Simulation summary

At the GGA-PBE level, a (100) slab of Ga2Te5 (digallium pentatelluride) in I4/m, tetragonal (11.8 Å slab) shows a VBM depth below vacuum of 5.2 eV.